Calculated properties

When Sc3AsTe [P21/m] is calculated with r2SCAN meta-GGA, the C44 is 49.5 GPa, the C55 is 39.4 GPa, the C66 is 56.5 GPa, the C15 is 4.2 GPa, the C25 is -0.3 GPa and the C35 is -5.6 GPa.
When monoclinic Y2(CN2)3 (yttrium cyanamide) [C2/m] is calculated with r2SCAN meta-GGA, the C46 is -0.1 GPa.
We ran r2SCAN meta-GGA on triclinic Co13Fe2 [P-1] and found that its C44 is 128 GPa, its C55 is 91.7 GPa, its C66 is 87.0 GPa, its C14 is 20.1 GPa, its C15 is 31.7 GPa and its C16 is -34.9 GPa.
We ran r2SCAN meta-GGA on monoclinic Zn3Pd2Ba2 [C2/m] and found that its C46 is 2.8 GPa.
When monoclinic PdCoSe4 [P2/m] is calculated with r²SCAN+rVV10, the C46 is -6.0 GPa.
We ran r2SCAN meta-GGA on CuSeO3·2H2O [P212121] and found that its C11 is 65.0 GPa, its C12 is 47.2 GPa, its C13 is 41.3 GPa, its C22 is 81.7 GPa, its C23 is 35.1 GPa and its C33 is 53.2 GPa.
We ran r2SCAN meta-GGA on monoclinic VMn3Mg2S8 [C2/m] and found that its C46 is 11.6 GPa.
We ran r2SCAN meta-GGA on tetragonal MgLa5 [P4/mmm] and found that its C11 is 46.7 GPa, its C12 is 1.0 GPa, its C13 is 21.8 GPa, its C33 is 37.9 GPa, its C44 is 29.3 GPa and its C66 is 10.5 GPa.